DFT results

[r²SCAN] σ-Ta₂Al in P4₂/mnm, Al–Ta antisite pair, charge: 0: formation energy of a pair of neighbouring anti-site defects = 1.35 eV